Computed values

DFT (r2SCAN) predicts that tetragonal Pt7YSb2P2 (I4/mmm, no. 139) has an electrons per atom (filled shells, Sb 5p) of 3.1, a band centre from the Fermi level (filled shells, Sb 5p) of -3.51 eV, an electrons per atom (filled shells, P 3p) of 3.4 and a band centre from the Fermi level (filled shells, P 3p) of -5.10 eV.
DFT (r2SCAN) gives orthorhombic PdAgCs2O4 (Amm2, no. 38) an electrons per atom (filled shells, Cs 5p) of 5.9, a band centre from the valence band top (filled shells, Cs 5p) of -7.77 eV, an electrons per atom (filled shells, Ag 4d) of 9.0, a band centre from the valence band top (filled shells, Ag 4d) of -4.91 eV, an electrons per atom (filled shells, Pd 4d) of 8.2 and a band centre from the valence band top (filled shells, Pd 4d) of -2.73 eV.
r2SCAN+rVV10 predicts that La2Ru2I (P63/mmc) has an electrons per atom (filled shells, La 5d) of 2.0, a band centre from the Fermi level (filled shells, La 5d) of -2.34 eV, an electrons per atom (filled shells, La 4f) of 0.2, a band centre from the Fermi level (filled shells, La 4f) of -1.91 eV, an electrons per atom (filled shells, Ru 4d) of 7.2 and a band centre from the Fermi level (filled shells, Ru 4d) of -2.42 eV.
DFT (r2SCAN) predicts that monoclinic Al4Zn2Ca3 (C2/m, no. 12) has an electrons per atom (filled shells, Zn 3d) of 10, a band centre from the Fermi level (filled shells, Zn 3d) of -7.45 eV, an electrons per atom (filled shells, Al 3p) of 3.0 and a band centre from the Fermi level (filled shells, Al 3p) of -2.18 eV.
DFT (r2SCAN) gives rhombohedral GaAu6Sr2Si (R-3m, no. 166) an electrons per atom (filled shells, Si 3p) of 3.4 and a band centre from the Fermi level (filled shells, Si 3p) of -4.44 eV.
DFT (r2SCAN) predicts that rhombohedral Cu2Pt7La3 (R-3m, no. 166) has an electrons per atom (filled shells, La 5d) of 2.1, a band centre from the Fermi level (filled shells, La 5d) of -3.31 eV, an electrons per atom (filled shells, La 4f) of 0.2, a band centre from the Fermi level (filled shells, La 4f) of -2.51 eV, an electrons per atom (filled shells, Pt 5d) of 9.0 and a band centre from the Fermi level (filled shells, Pt 5d) of -3.46 eV.
DFT (r2SCAN) gives monoclinic Ni19Er3B10 (C2/m, no. 12) an electrons per atom (filled shells, Er 5d) of 2.2, a band centre from the Fermi level (filled shells, Er 5d) of -3.58 eV, an electrons per atom (filled shells, Ni 3d) of 8.8, a band centre from the Fermi level (filled shells, Ni 3d) of -2.47 eV, an electrons per atom (filled shells, B 2p) of 2.8 and a band centre from the Fermi level (filled shells, B 2p) of -4.68 eV.
DFT (r2SCAN) gives monoclinic SnPdBa (P21/c, no. 14) an electrons per atom (filled shells, Ba 5p) of 6.0, a band centre from the Fermi level (filled shells, Ba 5p) of -13.95 eV, an electrons per atom (filled shells, Pd 4d) of 9.5, a band centre from the Fermi level (filled shells, Pd 4d) of -3.08 eV, an electrons per atom (filled shells, Sn 5s) of 1.6 and a band centre from the Fermi level (filled shells, Sn 5s) of -7.28 eV.